Calculations on layered hexagonal (held flat) GaN with Ca on 8.33% of the cation sites and Sn on 8.33% of the cation sites (stress-free, one quasi-random Ga40Ca4Sn4N48 cell) with r2SCAN (remark: not checked against measurements) yield a relative energy (wurtzite phase = 0) of 397.1 meV per formula unit.